CdO2S2Zn3 (C2, #5)
functional: r2SCAN+D4
mean electronic relative permittivity: 5.397
long-wavelength refractive index (mean over directions): 2.323

CaSeTe4Zn4 (Imm2, #44)
functional: PBEsol
remark: doubtful
mean electronic relative permittivity: 7.842
long-wavelength refractive index (mean over directions): 2.800

Na2PdF6 (P-3m1)
functional: HLE16
mean electronic relative permittivity: 2.405
long-wavelength refractive index (mean over directions): 1.551
birefringence (extraordinary less ordinary index): -0.112

Cu2NaPS3Se (Cm, #8)
functional: PBEsol
mean electronic relative permittivity: 8.032
long-wavelength refractive index (mean over directions): 2.834

Br6InNa2Sb (R3, #146)
functional: r2SCAN
mean electronic relative permittivity: 4.279
long-wavelength refractive index (mean over directions): 2.069

y-O7Si2Y2
functional: r2SCAN
mean electronic relative permittivity: 3.099
long-wavelength refractive index (mean over directions): 1.760
experiment: O7Si2Y2 (phase not stated): refractive index = 1.738 (at 589 nm, middle principal value)

K4Na4OSSe2 (I4mm, #107)
functional: PBEsol
mean electronic relative permittivity: 3.787
long-wavelength refractive index (mean over directions): 1.946

HgSe4SiTl2 (I-42m, #121)
functional: PBEsol
remark: doubtful
mean electronic relative permittivity: 10.57
long-wavelength refractive index (mean over directions): 3.251

Cs2Na2Mg4SbAs3 (I4mm)
functional: PBEsol
remark: doubtful
mean electronic relative permittivity: 7.553
long-wavelength refractive index (mean over directions): 2.748

AlGaO4Zn (Imma, #74)
functional: r2SCAN+D4
mean electronic relative permittivity: 3.515
long-wavelength refractive index (mean over directions): 1.875

InGa2AlP4 (I-4)
functional: r2SCAN+D4
mean electronic relative permittivity: 8.853
long-wavelength refractive index (mean over directions): 2.975

Ba2F6Zn (P-3m1, #164), ε_[0001] = +0.75%, uniaxial
functional: r2SCAN
mean electronic relative permittivity: 2.571
long-wavelength refractive index (mean over directions): 1.603
birefringence (extraordinary less ordinary index): -0.003